Calculated properties

DFT-r2SCAN predicts that cleavage along the (01-12) plane of IrAl3 (P63/mmc) (Na3As-type, cleaved between atomic planes spaced 0.89 Å apart, both surfaces Ir/Al-terminated) has a largest magnetic moment on any atom after rigid separation by 1.9 Å of 0.04 μ_B, a largest magnetic moment on any atom after rigid separation by 2.6 Å of 0.05 μ_B, a largest magnetic moment on any atom after rigid separation by 3.6 Å of 0.06 μ_B and a max. atomic magnetic moment (rigid cleavage, fully separated) of 0.07 μ_B.
PBEsol on rescaled r²SCAN geometries gives a free-standing 2.05 nm diameter [0001] nanowire of MoP (P-6m2) (73 atoms per repeat, as Mo37P36) (remark: functionals differ widely on its moments; its moments gain little, and may vanish with more k-points) a largest local magnetic moment on any atom of 0.00 μ_B.